According to transition-state theory on rev-vdW-DF2//r²SCAN+rVV10, the reaction O-H* + MoOF4 → O-MoOF3* + HF on amorphous HfO2 surface with an OH density of 6.7 nm⁻² (1.19 nm² cell, gas at 10 Pa) (remark: not checked against measurements; one patch of a glass that a learned potential made) has a −k_B d ln k_des/d(1/T) of the gaseous product at 250 °C of 0.63 eV and a common logarithm of k_des in s⁻¹ for the volatile product at 250 °C of 10.9.

According to harmonic transition-state theory on rev-vdW-DF2, HCOOH(a) → HCO(a) + OH(a) on Rh(111) precovered with 6.0 × 10¹⁴ CO/cm² (1.01 nm² cell) (remark: this method missed its lab check on clean surfaces' barriers; the barrier may be too high, as the path starts above the reactants' lowest state; any barrier to entering the layer is left out) has a log₁₀ of the reaction probability per gas-surface collision at 300 °C, without blocking by the layer of -2.5.

According to ωB97M-V/SMD//B3LYP-D4, the second transition state in the aqueous cleavage of the Si-O bond of Si(CH3)(OH)2-OSiH3 (a cluster model of a low-k organosilicate) by water (helped by H2PO4⁻) (3 further explicit waters, etchant at 1 mol/L, associative path; at this point: Si-O breaks and H transfer) has a Wiberg bond index of the Si–O bond to the leaving group of 0.39, a q_IAO(central Si) of 1.77 e and a partial charge on the leaving oxygen from intrinsic atomic orbital analysis of -0.93 e.

At the HSE06 on r²SCAN+rVV10 geometries level, the 180° wall between polar domains on the (11-20) plane of wurtzite CdS (the armchair inversion boundary, at -3% biaxial strain across the polar axis) (remark: not checked against measurements) shows a σ_DW of 133.6 mJ/m² and a Peierls barrier of the domain wall per unit area of 125.4 mJ/m².

According to r2SCAN, an O atom (bonded to 2 Ga and 2 Zn; 3.38 Å from the defect) at interstitial H (charge -1; as a hydroxyl; nearest metals Ga at 2.5 Å, In at 2.8 Å, Zn at 3.1 Å, Ga at 3.2 Å and Zn at 5.4 Å) in reduced-density amorphous InGaZnO4 (ρ = 5.24 g cm⁻³) (remark: such values missed their lab check; a learned potential made the glass; it may ionize in a larger cell; metals trap two of the electrons, and in HSE06 such forms are almost never as stable as charge +1; includes a lasting rearrangement of the glass) has a ¹⁷O C_Q of 3.84 MHz and an electric field gradient asymmetry parameter of 0.26.

At the r²SCAN+rVV10 level, the etch step (*Si)GeHF2 + HF(g) + H2O(g) → *SiH + GeHF3(g) + H2O(g) (HF breaking the last Ge-Si back bond, with H2O as the proton's relay) on hydrogen-terminated silicon (111) with one Si-H bond per top-layer atom (1.15 nm² cell) (remark: its k-points omit Γ, so the gap may be too wide) shows a position of the slab's lowest empty electronic level after the step and loss of any gaseous product (vacuum level set to zero) of -3.62 eV.

According to r2SCAN, phosphorus on the aluminum site (P_Al) in sapphire (alumina) (net spin 1 μB at charge -1 and 0 μB at charge -2) (remark: such energies were too low in their lab check) has a vertical photoionisation energy for electron release from charge state -2 of 3.49 eV, a vertical emission energy for radiative capture of a hole by the defect in charge state -2 of 3.66 eV and a vertical optical ionization energy, hole to the valence band, initial charge state -1 of 7.13 eV.

At the RPA+rSE@PBEsol//r²SCAN+rVV10 level, amorphous SiO2 with 4.1 F per nm², with adsorbed H2O (coverage 0.69 per nm², intact) (remark: not checked against measurements; one small patch, and a learned potential made the glass; the surface is metastable, as it has a lower form) shows a binding energy to the surface (negative if bound) of -0.35 eV.